Simulation summary

Ag₄WO₅ [P42₁2] | r2SCAN meta-GGA | magnetic moment 0.0 Bohr magnetons per atom
Sn₂MoO₄ [Pbam] | r2SCAN+rVV10 | volume per atom 15 Å3/atom